compound, space group, system, functional, remark, result
Mn2Fe3Ge, P63/mmc, (11-21) slab, DFT-r2SCAN, -, surface energy γ 1.78 J m-2
Hf4PdC3, P63/mmc, -, DFT-r2SCAN, -, formation enthalpy -0.96 eV/atom
Ti3ZnN, Cmcm, (010) slab, DFT-r2SCAN, "on (010), nearest to Ti", kinetic barrier to dissociation of surface-bound H2O with the r2SCAN meta-GGA 0.15 eV; transition-state energy ETS for dissociative adsorption of H2O (r²SCAN) -0.848 eV
Gd2Al3Si4, Cmce, -, DFT-r2SCAN, -, calculated electronic band gap 0.00 eV